DFT results

* Ti<sub>4</sub>RuFe<sub>3</sub>(110) slab in P4/mmm, 6.3 Å thick film: DFT (PBEsol) E<sub>vac</sub> − E<sub>F</sub> 4.64 eV
* U2SbN2 in P-3m1, (11-20) surface, 5.7 Å film: DFT-LDA E<sub>vac</sub> − E<sub>F</sub> 3.55 eV
* Ca<sub>2</sub>PtAu(110) slab in P4/mmm, 7.4 Å thick film: r2SCAN meta-GGA E<sub>vac</sub> − E<sub>F</sub> 3.08 eV
* WCr in Imma, (001) surface, 17.0 Å film: DFT-LDA E<sub>vac</sub> − E<sub>F</sub> 5.08 eV
* Mg<sub>3</sub>IrCu(100) slab in Cmcm, 4.4 Å thick film: r2SCAN meta-GGA E<sub>vac</sub> − E<sub>F</sub> 3.45 eV
* Mg6RhAg2 in P-3m1, (10-10) surface, 8.0 Å film: vdW-DF E<sub>vac</sub> − E<sub>F</sub> 3.33 eV
* TaSnPt<sub>2</sub>Se<sub>8</sub> in Pm, ultrathin sheet, layer count 2: rVV10 E<sub>vac</sub> − E<sub>F</sub> 5.30 eV
* Ta<sub>4</sub>Ir(110) slab in I4/m, 10.1 Å thick film: r2SCAN meta-GGA E<sub>vac</sub> − E<sub>F</sub> 4.01 eV
* PtSn<sub>2</sub>(100) slab in P2<sub>1</sub>/c, 12.1 Å thick film: r2SCAN-L E<sub>vac</sub> − E<sub>F</sub> 4.23 eV
* Hf<sub>2</sub>TiCrC<sub>4</sub>(010) slab in C2/m, 7.8 Å thick film: DFT (PBEsol) E<sub>vac</sub> − E<sub>F</sub> 3.50 eV
* CaNi<sub>3</sub>Sb<sub>2</sub>(100) slab in C2/m, 7.1 Å thick film: TASK E<sub>vac</sub> − E<sub>F</sub> 3.67 eV
* Sc<sub>2</sub>SbSe(001) slab in Pnma, 20.2 Å thick film: optB88-vdW E<sub>vac</sub> − E<sub>F</sub> 2.56 eV